Simulation summary

compound & case & theory & remark & ionic contribution to the polarization based on formal charges [μC/cm2] \\
\hline
TiO$_{2}$:In,H (rutile, 1 In_Ti + 1 H_i in 16 f.u.) & lowest arrangement found, stress-free, space group P1, the ideal rutile cell's axes a ≤ b & DFT (LDA) & not checked against measurements; the rutile cell can't hold a distortion that may lower it; the cell is polar, so this may be a frozen ferroelectric's response; undoped rutile TiO2 comes out much too soft; includes local shifts around the defects & 4.3 \\